With rVV10, we obtain for rhombohedral InGa3Te2Se2 in R3m (-1% isotropic strain within the (0001) plane) a frequency of the lowest Γ-point optical mode (negative values denote imaginary frequencies) of 19.06 1/cm.